Simulation summary

Fe2MnPd3Ni2 (space group Amm2) was studied in DFT (PBEsol) (remark: not the ground state), where its mass density equals 9.823 g/cm^3, its mean distance to the closest neighbouring atom equals 2.545 Å, its a-axis length equals 3.722 Å, its unit-cell parameter b equals 7.493 Å, its lattice parameter c equals 7.314 Å and its average distance from the Mn site to its 12 nearest neighbors equals 2.647 Å.
Within PBE+D3(BJ), SbVP$_{2}$I$_{2}$ (space group P-6m2, #187) is found to have a mass density of 5.437 g/cm^3, a mean distance to the closest neighbouring atom of 2.709 Å, an a-axis length of 3.700 Å, a lattice parameter c of 12.58 Å and an average distance from the I site to its 3 nearest neighbors of 3.148 Å.
InCu$_{7}$O$_{4}$ (space group R-3m, #166) (at 8 GPa) was studied in DFT (PBE), where its mass density equals 6.774 g/cm^3, its mean distance to the closest neighbouring atom equals 1.930 Å, its shortest Cu nearest-neighbour distance equals 1.838 Å, its maximum first-shell Cu–neighbour separation r$_{max}$ equals 1.874 Å and its ΔV/V$_{0}$ equals -12.47 %.
AuAgPdSn (space group P3m1) was studied in DFT (PBEsol), where its mass density equals 10.86 g/cm^3, its mean distance to the closest neighbouring atom equals 2.707 Å, its a-axis length equals 4.124 Å, its lattice parameter c equals 5.502 Å and its average distance from the Ag site to its 8 nearest neighbors equals 2.771 Å.
InVO$_{2}$Se$_{2}$ (space group P-6m2, #187) was studied in PBE+D3(BJ), where its mass density equals 6.184 g/cm^3, its mean distance to the closest neighbouring atom equals 2.415 Å, its a-axis length equals 2.841 Å, its lattice parameter c equals 13.67 Å and its average distance from the O site to its 3 nearest neighbors equals 1.989 Å.
TaVO5 (space group Pmc21) was studied in DFT (PBEsol), where its mass density equals 4.764 g/cm^3, its mean distance to the closest neighbouring atom equals 1.773 Å, its a-axis length equals 3.406 Å, its unit-cell parameter b equals 11.66 Å, its lattice parameter c equals 5.475 Å and its average distance from the V site to its 5 nearest neighbors equals 1.825 Å.
Within DFT-LDA, ordered Ga$_{0.625}$Al$_{0.375}$Sb$_{0.375}$As$_{0.625}$ (space group P3m1, #156) is found to have a mass density of 4.967 g/cm^3, a mean distance to the closest neighbouring atom of 2.481 Å, an a-axis length of 4.090 Å, a lattice parameter c of 26.99 Å and an average distance from the Sb site to its 4 nearest neighbors of 2.587 Å.
Within DFT (PBE), PbTi$_{2}$ZrO$_{6}$ (space group R32, #155) is found to have a mass density of 6.709 g/cm^3, a mean distance to the closest neighbouring atom of 2.049 Å, an a-axis length of 5.618 Å, a lattice parameter c of 13.31 Å and an average distance from the Zr site to its 12 nearest neighbors of 2.732 Å.